According to GGA-PBE, Li<sub>2</sub>TiO<sub>3</sub> (C2/c) (with the lattice vectors of Li<sub>2</sub>ZrO<sub>3</sub>) has a mean nearest-neighbor separation of 2.083 Å and a ⟨d⟩ from the Ti site to its 6 NNs of 2.053 Å.
At the GGA-PBEsol level, an atomically thin sheet of WTe<sub>2</sub> (isotropic in-plane strain of +1.6%) shows a mean nearest-neighbor separation of 2.740 Å, a separation of the outermost nuclei along the surface normal of 4.127 Å, a minimum first-shell distance around W of 2.699 Å and a longest center-to-vertex distance in the W coordination polyhedron of 2.862 Å.
At the GGA-PBE level, an atomically thin sheet of ordered VOCl<sub>0.5</sub>Br<sub>0.5</sub> (isotropic in-plane strain of +1.6%) shows a mean nearest-neighbor separation of 2.134 Å, a separation of the outermost nuclei along the surface normal of 5.164 Å, a minimum first-shell distance around V of 1.968 Å and a longest center-to-vertex distance in the V coordination polyhedron of 2.386 Å.
At the GGA-PBE level, ordered Hf<sub>0.25</sub>Zr<sub>0.75</sub>O<sub>2</sub> (P-4m2) (-2.4% [001] uniaxial strain, lateral dimensions fixed) shows a mean nearest-neighbor separation of 2.082 Å, a minimum first-shell distance around Hf of 2.082 Å and a longest center-to-vertex distance in the Hf coordination polyhedron of 2.082 Å.